Within GGA-PBEsol, the band of the O-H stretch of weakly hydrogen-bonded OH bonded to Hf and Si (one mode per cell) at the reacting site after the step O-HfBr3* + NH3 → O-HfBr2(NH2)* + HBr (earlier: HfBr4 binds at O-H and loses Br as HBr) on SiO2(101) (α-cristobalite, 4.9 single silanols/nm²) (cell covering 1.6 square nanometres) (remark: not checked against measurements; another conformer than in r2SCAN+rVV10; the product may have lower forms; rough, from few k-points) is found to have an integrated IR absorption intensity per cell, summed over both in-plane polarisations of 180 km/mol.